DFT results

Q: What does TASK give for In3Ga2P2Sb3 in R3m?
A: The calculated band gap is 0.00 eV.

Task: estimate the r2SCAN result for Sn3Ge7Si2 in Cm.
Answer: calculated band gap 0.00 eV

Q: What does HSE06 give for MgCd2Cu2O5 in Cm (remark: not the ground state; doubtful)?
A: The calculated band gap is 1.69 eV.

Q: What does LDA give for ZrMo5 in Cmmm?
A: The calculated band gap is 0.00 eV.

Q: What does HSE12s give for PtPdV6Si4 in Pm (-2% uniaxial strain along [010])?
A: The calculated band gap is 0.00 eV.

Task: estimate the AM05 result for TiNiCo2 in P4/mmm (on the lattice of TiRhCo2).
Answer: calculated band gap 0.00 eV

Q: What does vdW-DF-cx give for C6H6INO in P21 (at 1.5 GPa) (remark: doubtful: the cell may not be fully relaxed)?
A: The calculated band gap is 3.09 eV.

Q: What does HSE06 give for SnPt3S8 in C2/m (on the lattice of SnPt3Se8)?
A: The calculated band gap is 1.67 eV.

Task: estimate the M11 result for orthorhombic-I HfO2 in Pbca (+4.5% shear strain between [001] and [010]).
Answer: calculated band gap 11.83 eV
As measured, unstrained HfO2 (monoclinic, P21/c) has a band gap of 5.7 eV.

Task: estimate the AM05 result for Pd3Mg7 in Im-3m.
Answer: calculated band gap 0.00 eV

Task: estimate the PBEsol result for Na2CN2 in C2/m.
Answer: calculated band gap 3.12 eV

Q: What does HSE06 give for Al3BNP3 in Cm (-1% biaxial strain in the (010) plane)?
A: The calculated band gap is 1.09 eV.

Q: What does HSE12s give for Pt2Al3 in P-3m1 (+1% uniaxial strain along [11-20])?
A: The calculated band gap is 0.00 eV.

Task: estimate the r2SCAN result for LaY5IrSe2 in Amm2.
Answer: calculated band gap 0.00 eV

Q: What does DD-RSH-CAM give for Cs2SrTe2O8 in R-3m?
A: The calculated band gap is 7.11 eV.

Task: estimate the HSE12 result for Ag8Ge in I4/mmm (on the lattice of Pd8Ge).
Answer: calculated band gap 0.00 eV